Hf$_{2}$O [P4$_{2}$/mnm] / optB88-vdW+U / density of states within about 0.2 eV of the Fermi energy 0.440 states/eV per atom
Cd$_{2}$BeO$_{3}$ [Imm2] / SCAN+rVV10 / electron effective mass 0.20 m₀
lanthanum orthoantimonate [C2/c] / DFT (PBEsol) / computed E$_{gap}$ 2.4 eV
Zn$_{4}$AgAu$_{3}$ [R$\bar{3}$m] / r²SCAN+SOC / density of states within about 0.2 eV of the Fermi energy 0.233 states/eV per atom
SrInAlTe2Se2 [Pnc2] / DFT (PBEsol) (remark: doubtful) / static dielectric constant ε$_{0}$ 12
HgZn$_{2}$YMg [I$\bar{4}$m2] / HSEsol / lowest ω$_{opt}$(Γ) (< 0 if imaginary) 85.46 cm-1
GaScMg [P6$_{3}$/mmc] / DFT (PBEsol) / enthalpy of formation -0.5 eV atom⁻¹
Si$_{5}$C$_{3}$Ge$_{2}$ [I$\bar{4}$m2] / PET-OMat-S (machine-learned potential) / enthalpy of formation 0.2 eV atom⁻¹
Cd$_{3}$ZnBa$_{2}$Ge$_{4}$ [C222], on the lattice of Ba2MgCd3Ge4 / DFT-LDA / computed E$_{gap}$ 0.0 eV
BiLi$_{2}$Rb [Fm$\bar{3}$m] / hybrid DFT (HSE06) / computed smallest direct gap 1.079 eV
Zn$_{2}$HgCdSe$_{4}$ [P$\bar{4}$2m], +1.5% shear strain between [110] and [001] / DFT (PBEsol) / energy difference ΔE with respect to the unstrained lattice 0.510 meV atom⁻¹ / shear stress 0.431 GPa
ZrCoNiSi2 [I-4m2] / DFT (PBEsol) / density of states within about 0.2 eV of the Fermi energy 0.700 states/eV per atom / spin polarisation near the Fermi level 11.67 % / polycrystalline shear modulus in the Voigt-Reuss-Hill approximation 91.02 GPa / VRH-averaged elastic modulus E 233.6 GPa / elastic stiffness constant C$_{11}$ 267.0 GPa / elastic stiffness constant C$_{12}$ 89.39 GPa
ScAlN2 [R3m], +3% biaxial strain in the (0001) plane, other dimensions held / BEEF-vdW / lowest ω$_{opt}$(Γ) (< 0 if imaginary) 182.1 cm-1
NiFeZrSi$_{2}$ [I$\bar{4}$m2] / DFT (r2SCAN) / density of states within about 0.2 eV of the Fermi energy 0.497 states/eV per atom
IrRhBaSi$_{2}$ [I$\bar{4}$m2] / DFT (r2SCAN) / D$_{calc}$ 7.877 g/cc / average nearest-neighbor distance 2.583 Å / lattice constant a 4.110 Å / cell parameter along the c axis 12.20 Å / mean Si-site bond distance (CN = 4) 2.363 Å
CsCl-type FeCo, -3% biaxial strain in the (111) plane, other dimensions held / LAK / density of states within about 0.2 eV of the Fermi energy 0.330 states/eV per atom / mean magnitude of the group velocity on the Fermi surface 6.762 10⁵ m/s / spin polarisation near the Fermi level -26.35 % / maximum site-projected spin moment 3.021 Bohr magnetons [experiment: unstrained FeCo (ordered CsCl type, Pm-3m): ordered moment 3.05 μB (for Fe, approximate)]
InAl$_{3}$Ni$_{2}$ [Pn$\bar{3}$m] / DFT (PBEsol) / B$_{0}$ 114 GPa
Zr$_{2}$MgO$_{5}$ [Cmcm] / hybrid DFT (HSE06) / volume per atom 13 Å³ per atom
GaAlAg$_{2}$S$_{3}$Te [P1] / DFT (r2SCAN) / average distance from Ga to its 3 nearest neighbors 2.304 Å
Ca$_{4}$GeAs [P4/mmm] / PET-OMat-S (machine-learned potential) / enthalpy of formation -0.8 eV atom⁻¹
ScHBrI [R3m] / rev-vdW-DF2 / volume per atom 21 Å³ per atom
Co$_{3}$SnGe$_{2}$ [P6/mmm] / DFT (r2SCAN) (remark: without LO-TO splitting) / highest phonon wavenumber at q = 0 (without LO–TO splitting) 320 cm-1
ZnHgTe$_{2}$ [I$\bar{4}$2d], at 4.5 GPa / DFT (r2SCAN) (remark: without LO-TO splitting) / highest phonon wavenumber at q = 0 (without LO–TO splitting) 210 cm-1
silver tantalate [Pm$\bar{3}$m] / hybrid DFT (HSE06) / computed smallest direct gap 3.732 eV